DFT results

| compound | symmetry | system | theory | total carbon spin population [electrons] | total fluorine spin population [electrons] | total silicon spin population [electrons] | total vanadium spin population [electrons] |
|---|---|---|---|---|---|---|---|
| 4H-carborundum | No. 186 | defect pair of a F substitutional on C and a vanadium substitutional on Si, 4H polytype, charge state +3, spin-1/2, kk configuration with the C and Si sites both quasi-cubic, near-C1 symmetry | hybrid DFT (HSE06) | -0.01 | 0.00 | 0.03 | 0.98 |